First-principles data

RPBE gives Cl diffusion along the Σ13 (510)[001] symmetric tilt grain boundary in fcc Cu (remark: the same calculation in r2SCAN missed its lab check) a relative energy of substitutional Cl, referenced to the most stable Cl state there of 0.28 eV, a ΔE(Cl_Cu–V_Cu) vs. the lowest-energy Cl configuration there of 0.00 eV and an energy of the Cl interstitial/interstitialcy relative to the lowest-energy Cl configuration there of 0.45 eV.

r²SCAN predicts that Cl diffusion along the Σ3 (111)[1-10] symmetric tilt grain boundary in fcc Rh (remark: this method missed its lab check) has a relative energy of substitutional Cl, referenced to the most stable Cl state there of 0.00 eV, a ΔE(Cl_Rh–V_Rh) vs. the lowest-energy Cl configuration there of 0.22 eV and an energy of the Cl interstitial/interstitialcy relative to the lowest-energy Cl configuration there of 2.39 eV.